Simulation summary

Formula  Space group  Functional  Elastic Debye temperature θD [K]
Zn2Ge2PAs3  C2  MACE-MPA-0+D3(BJ) (machine-learned potential)  289.7
Mg2BN2I  C2/c  PBEsol+SOC  395.4
In3Ga2AsBi4  Imm2  DFT (PBEsol)  160.4
SrZnC2O6  R-3  DFT (PBEsol)  417.4
TiAuAl  P-6m2  hybrid DFT (HSE06)  357.6
GeSi11  P3m1  DFT (PBEsol)  578.1
Pb2Sn2HgSe5  Cm  DFT (PBEsol)  193.1
Ba2SH2  I4/mmm  N12  212.6
K6OPo2  P-3m1  DFT (PBEsol)  169.9
Ca3AsIBr2  P4/mmm  DFT (PBEsol)  260.4
Hf3TiC4  Pmmm  DFT (r2SCAN)  601.1
In2Ga2N3As  Cm  PET-OMat-S (machine-learned potential)  350.4
Fr2Na3ICl4  Cm  DFT (r2SCAN)  132.0
CdIn2GeO6  R-3  DFT (PBEsol)  437.0
Ge4TeSe3  R3m  PET-OMAD-S (machine-learned potential)  227.4
TiPt4  I4/m  DFT (PBEsol)  308.7